First-principles data

When Ni2Zn2Ge (space group #164) is calculated with GGA-PBEsol, the atomic volume is 13.3 Å^3/atom.
We ran r2SCAN meta-GGA on Mg2Al2S5 (space group #164) and found that its net magnetization is 0.00 μ_B/atom.
When Y4NiS3 (space group #13) is calculated with r2SCAN with the coupling to phonons, the Sommerfeld coefficient γ (r2SCAN, SOC-corrected where applicable) is 8.70 mJ/(mol K²).
We ran r2SCAN+rVV10 on Sb2TeBr (space group R-3m) and found that its E_form is -0.27 eV/atom.
We ran r2SCAN meta-GGA on the (11-20) surface plane of Ba3Ir (space group #193) and found that its work function Φ is 2.31 eV.
When Cs2K2Cd3O5 (space group P-1) is calculated with HSE06 hybrid DFT, the calculated smallest direct band-gap energy E_g,dir is 2.56 eV, the ρ is 5.11 g/cm^3 and the energy above the lowest-energy combination of other phases is -13 meV per atom.
When BaCu2Ge (space group #166) is calculated with r2SCAN meta-GGA, the E_form is -0.29 eV/atom.
When Rb2HfO3 (space group #62) (temperature: 300) is calculated with r2SCAN meta-GGA, the maximum directional lattice thermal conductivity at 300 K from the Boltzmann transport equation with r2SCAN is 1.90 W m-1 K-1, the direction-averaged phonon thermal conductivity of the isotopically pure crystal at 300 K from the Boltzmann transport equation with r2SCAN is 1.11 W m-1 K-1, the 4-phonon to total scattering rate ratio for heat-carrying modes (phonon BTE, r2SCAN, 300 K) is 31.8 %, the thermal-conductivity-weighted median phonon mean free path at 300 K from r2SCAN BTE calculations is 2.1 nm, the lattice thermal conductivity along the a axis at 300 K from the Boltzmann transport equation with r2SCAN is 1.90 W m-1 K-1 and the κ_ph(300 K) parallel to b from the Peierls–Boltzmann equation at the r²SCAN level is 0.65 W m-1 K-1.
We ran r2SCAN+U on Sr2MnTiO5 (space group #46) and found that its maximum on-site magnetic moment is 3.93 μ_B, its J_s is 0.00 T and its energy by which FM order is favored over the best competing order is -40 meV per magnetic atom.
We ran HSE06 hybrid DFT on antiperovskite Sr3GeO (space group #62) and found that its net magnetization is 0.00 μ_B/atom.
When Rh4Zn3Sn (space group #123) is calculated with the bands' velocities (r2SCAN, with PBEsol's spin-orbit correction), the plasma frequency (r2SCAN, with any SOC correction) is 5.54 eV.
When KZnSb (space group #194) is calculated with r2SCAN meta-GGA, the EPC constant λ at a p-type doping level of 0.1 holes/atom (r2SCAN) is 0.28, the logarithmic average phonon frequency ω_log at 0.1 holes per atom in r2SCAN is 10.0 meV, the superconducting critical temperature T_c at a hole doping of 0.1 per atom (anisotropic theory, r2SCAN) is 0.4 K and the superconducting critical temperature T_c at a hole concentration of 0.1 per atom in r2SCAN is 0.0 K.
When the (113) surface plane of TaAl5 (space group #129) is calculated with r2SCAN+rVV10, the work function Φ is 4.29 eV.
When BaNi3V2O8(OH)2 (space group #166) is calculated with Meep, on r2SCAN+U with the gap of HSE06, the extinction ratio of the wire grid at 193 nm is 26.5 dB and the transmittance of the wire-grid polariser at a wavelength of 193 nm is 31 %.
When ordered ZnTe0.25Se0.75 (space group #121) is calculated with r2SCAN meta-GGA, the K_0 is 61 GPa.
When rock-salt YS is calculated with r2SCAN meta-GGA, the ρ is 4.76 g/cm^3, the energy above the lowest-energy combination of other phases is -26 meV per atom, the cohesion energy is 5.79 eV/atom and the total density of states (TDOS) at E_F is 0.45 per eV per atom. Experiment gives it a density of 4.92 g/cm³ (cubic).
When Mo3S3Br (space group #148) is calculated with r2SCAN meta-GGA, the net magnetization is 0.00 μ_B/atom.
We ran r2SCAN+rVV10 on MgTiIn2 (space group #123) and found that its chroma is 2, its L* is 81, its a* is -2, its CIELAB b* is -2, its plasma energy (minimum over polarisation directions) is 3.17 eV and its plasma frequency anisotropy ω_p,mid/ω_p,max along the principal axes is 0.78.
When ThHg6 (space group #123) is calculated with r2SCAN meta-GGA, the modulus of rigidity is 19 GPa and the elastic modulus is 52 GPa.
When tetragonal Fe2B (space group I4/mcm) is calculated with revTPSS, the net magnetization is 1.27 μ_B/atom. When it is measured, the saturation moment per atom is 1.27 μB (extrapolated to 0 K).
When La5Si3O (space group #140) is calculated with r2SCAN meta-GGA, the atomic volume is 26.1 Å^3/atom.
We ran r2SCAN meta-GGA on KCuMnSe3 (space group #11) (remark: the magnetic order is undecided) and found that its net magnetization is 0.53 μ_B/atom.
We ran r2SCAN meta-GGA on the (310) surface plane of Nb4Ru (space group #12) and found that its surface energy per unit area is 2.59 J m⁻².
We ran r2SCAN meta-GGA on the (30-31) surface plane of CaAu2Zn3 (space group #191) and found that its work function Φ is 3.77 eV.